Within HSE06@PBE, SnGeO$_2$ in Cm is found to have a computed minimum vertical band gap of 2.680 eV. HfCo$_6$Ge$_6$ (hafnium cobalt germanide) in P6/mmm (-2.4% strain along the [1$\bar{1}$00] axis, no transverse cell relaxation) was studied in PBE, where its average nearest-neighbor distance equals 2.444 Å, its shortest center-to-vertex distance in the Co coordination polyhedron equals 2.407 Å and its maximum first-shell bond length around cobalt equals 2.625 Å. KTiOSe in Pmm2 (biaxially strained by -0.75% in the (100) plane) was studied in PBEsol, where its magnetic moment per atom equals 0.25 μB per atom. Within PBEsol, TaNbO$_5$ (tantalum niobium oxide) in C2/m (-2.4% [010] uniaxial strain) is found to have a mean atomic volume of 13.5 Å3/atom. A sheet of AgGaSSe was studied in PBE, where its lowest Γ-point phonon frequency excluding acoustic modes (imaginary reported as negative) equals 22.34 cm⁻¹. Within PBEsol, aluminum antimonide (AlSb) is found to have a bulk modulus B$_0$ of 54 GPa. Experiment gives it a bulk modulus of 57 GPa (zincblende, EDXD). Zr$_2$TaNbN$_4$ (zirconium tantalum niobium nitride) in P$\bar{6}$m2 was studied in PET-OMat-S (machine-learned potential), where its lowest Γ-point phonon frequency excluding acoustic modes (imaginary reported as negative) equals 92.73 cm⁻¹. Hf3Zr2C5 in C2/m was studied in PBE, where its shortest center-to-vertex distance in the C coordination polyhedron equals 2.325 Å and its maximum first-shell bond length around carbon equals 2.350 Å. intermetallic RuIr in R$\bar{3}$m (applied [0001]–[1$\bar{1}$00] shear of +2.4%) was studied in PBEsol, where its N(E) within ~0.2 eV of E$_F$ equals 0.894 states/eV per atom, its Fermi-surface average of v$_F$ equals 7.016 10⁵ m/s, its E$_{strained}$ − E$_{unstrained}$ equals 5.629 meV/atom and its τ equals 5.439 GPa. ScInN$_2$ (scandium indium nitride) in C2/m was studied in LDA, where its shortest center-to-vertex distance in the N coordination polyhedron equals 2.193 Å and its maximum first-shell bond length around nitrogen equals 2.312 Å. Within PBEsol, Sb2CoFeO6 in R3 is found to have a largest local spin magnetic moment μ$_{spin}$ of 3.634 μB. LiC (lithium carbide) in Immm (biaxially strained by +1.5% in the (001) plane) was studied in PBEsol, where its E$_{strained}$ − E$_{unstrained}$ equals 1.366 meV/atom and its mean biaxial stress (tension positive) equals 1.803 GPa. intermetallic NaYPd$_{10}$ in P6/mmm (-0.8% [0001] uniaxial strain) was studied in SevenNet-l3i5 (machine-learned potential), where its mean atomic volume equals 18.3 Å3/atom. Within MACE-MPA-0+D3(BJ) (machine-learned potential), Ga$_5$AlAs$_6$ (gallium aluminum arsenide) in Cm (biaxially strained by -1.5% in the (001) plane) is found to have a mean atomic volume of 22.4 Å3/atom. HfSSe in R3m was studied in PET-OMat-S (machine-learned potential), where its bulk modulus B$_0$ equals 44 GPa. Within PBEsol, intermetallic WMo$_2$Al in Ama2 (+1.2% [001] uniaxial strain) is found to have a N(E) within ~0.2 eV of E$_F$ of 0.441 states/eV per atom, an E$_{strained}$ − E$_{unstrained}$ of 2.078 meV/atom and a σ (uniaxial, tension positive) of 3.706 GPa. Cd$_2$SnGeO$_6$ in R3 (biaxially strained by -0.5% in the (0001) plane) was studied in PBE, where its hole eff. mass (directional harmonic avg.) equals 1.965 mₑ, its E$_{strained}$ − E$_{unstrained}$ equals 0.695 meV/atom and its mean biaxial stress (tension positive) equals -1.710 GPa. Within r2SCAN, Ta$_2$WMoC$_4$ (tantalum tungsten molybdenum carbide) in Amm2 (biaxially strained by +3% in the (010) plane, cell otherwise fixed) is found to have an average nearest-neighbor distance of 2.233 Å, a shortest center-to-vertex distance in the C coordination polyhedron of 2.221 Å and a maximum first-shell bond length around carbon of 2.344 Å. Within PBE+D3(BJ), InGaSSe in R3m (biaxially strained by +1.6% in the (0001) plane) is found to have a computed energy band gap of 0.45 eV. Within HSE06, rock-salt AgCl in Fm-3m is found to have a computed energy band gap of 2.40 eV. In experiments on it, the band gap is 3.25 eV (0 K, indirect). Within PBEsol, Al$_3$As$_2$Sb in I$\bar{4}$m2 (same cell size and shape as Ga$_3$As$_2$Sb) is found to have an average nearest-neighbor distance of 2.496 Å and an average distance from the Al site to its 4 nearest neighbors of 2.519 Å. Sr$_2$Cu$_3$O$_4$Br$_2$ in I4/mmm (+1% [001] uniaxial strain) was studied in PBEsol (remark: doubtful), where its N(E) within ~0.4 eV of E$_F$ equals 0.249 states/eV per atom. Within PBE, intermetallic TiIrCoAl in Pmmm is found to have a magnetic moment per atom of 0.22 μB per atom. B2 AlRu in Pm-3m (on the lattice of TiRu) was studied in MS2, where its N(E) within ~0.2 eV of E$_F$ equals 0.868 states/eV per atom and its Fermi-surface average of v$_F$ equals 5.105 10⁵ m/s.